{"compound": "La8Ir3PdTe4", "space_group": "R-3m, rhombohedral", "method": "r²SCAN+rVV10", "formation energy [eV/atom]": -1.29}